Simulation summary

When HfCl4 adsorbed on a full inhibitor layer of ethanol (bound by EtOH + OH* → C2H5O* + H2O; 5.4 per nm²), less one molecule per cell, on a-Al2O3 with an OH site density of 7.2 sites/nm² (1.11 nm² surface unit cell) is calculated with ωB97M-V//r²SCAN+rVV10 (remark: not checked against measurements; one patch of a glass that a learned potential made; the slab has a lower form), the molecular adsorption energy (negative if bound) is -1.68 eV.
When (1-ethyl-1,4-cyclohexadiene)(ethylbenzene)ruthenium adsorbed on a full inhibitor layer of (dimethylamino)trimethylsilane (bound by SiMe3(NMe2) → SiC5H14N* + ½ H2; 1.9 per nm²), less one molecule per cell, on bare Ru(0001) (1.57 nm² cell) is calculated with r²SCAN+rVV10 (remark: not checked against measurements), the molecular adsorption energy (negative if bound) is -1.73 eV.
When H2 adsorbed on a full inhibitor layer of benzotriazole (bound by benzotriazole + NH2* → C6H4N3* + NH3; 3.4 per nm²) on non-crystalline Si3N4 with 4.3 surface NH2 and 4.3 surface NH per square nanometer (1.16 nm² surface unit cell) is calculated with HSE06-D3(BJ)//r²SCAN+rVV10 (remark: r2SCAN+rVV10 missed its lab check on layers' densities and losses; one patch of a glass that a learned potential made; the slab has a lower form), the molecular adsorption energy (negative if bound) is -0.14 eV.
We ran r²SCAN+rVV10 on acetylacetone (enol) adsorbed on methylated a-SiO2 (SiOCH model) with 2.8 Si-CH3 and 1.4 OH per nm² (1.45 nm² surface unit cell) (remark: not checked against measurements; one patch of a glass that a learned potential made; the slab may have a lower form) and found that its molecular adsorption energy (negative if bound) is -0.84 eV.